Task: estimate the LDA result for TiSn2SSe5 (#8).
Answer: density of states within about 0.2 eV of the Fermi level 0.279 states/eV per atom

Task: estimate the LAK result for neutral N at an interstitial site (N_i) in β-molybdenum diboride (#166) (24-atom supercell, Mo-rich conditions) (remark: doubtful: it includes the strain energy of another functional's geometry).
Answer: formation energy 3.63 eV

Task: estimate the LDA result for ilmenite cadmium metastannate(0001) (#148) (19.7 Å slab).
Answer: ionization energy 6.67 eV

Q: What does PBEsol give for Ti4Al2BC (P-3m1)?
A: The lattice constant a is 3.075 Å and the lattice constant c is 13.81 Å.

Task: estimate the AM05 result for a neutral Pd-on-Zn antisite in PdZnAl4 (I222) (under -1.2% of biaxial strain in the (100) plane, 24-atom cell, from the pure elements) (remark: doubtful: it includes the strain energy of another functional's geometry).
Answer: formation energy -1.45 eV

Q: What does PBEsol give for PtCu2(100) (#139) (5.5 Å slab)?
A: The surface energy is 2.01 J/m².

Q: What does r2SCAN give for Pb on the Al site (Pb_Al) in ordered Ga0.75Al0.25N (#215) (1 out of 4)?
A: The substitution energy is 6.47 eV.

Task: estimate the r2SCAN result for bismuth antimonide (BiSb) (#11).
Answer: calculated band gap 0.00 eV

Q: What does r2SCAN give for ordered Hf0.25Ti0.75N(010) (#12) (7.6 Å slab)?
A: The calculated band gap is 0.00 eV.

Q: What does CHGNet 0.3.0 (machine-learned potential) give for SrCo2As2(101) (#139) (7.5 Å slab)?
A: The surface energy is 0.66 J/m².

Task: estimate the PET-OMAD-S (machine-learned potential) result for AgAu (#123).
Answer: bulk modulus 135 GPa

Task: estimate the optB88-vdW result for a 2D slab of ordered In0.75Ga0.25Se (#6) (2 layers thick).
Answer: cleavage energy 0.33 J/m²